First-principles data

When wurtzite Al0.75Sc0.25N with C on 2.08% of the anion sites and O on 2.08% of the anion sites (stress-free, one quasi-random Al36Sc12CN46O cell, single domain) is calculated with r2SCAN (remark: the same calculation in r2SCAN+rVV10 missed its lab check), the piezoelectric constant d33 is 15.0 pm/V, the piezoelectric constant d31 is -5.4 pm/V, the piezoelectric constant d15 is -2.3 pm/V and the piezoelectric constant d33,f of a clamped film (along c) is 9.45 pm/V.
When polar orthorhombic (Pca21) HfO2 with Cd on 9.38% of the cation sites and compensating vacancies on 4.69% of the O sites (stress-free, one quasi-random Hf29Cd3O61 cell, single domain, axis 1 the long one and 3 along the polarization as counted from fluorite) is calculated with r2SCAN (remark: not checked against measurements), the piezoelectric constant d33 is -1.6 pm/V, the piezoelectric constant d31 is 4.5 pm/V, the piezoelectric constant d32 is -6.0 pm/V, the piezoelectric constant d15 is 11.9 pm/V, the piezoelectric constant d24 is 11.0 pm/V and the piezoelectric constant d33,f of a clamped film (along c) is -2.37 pm/V.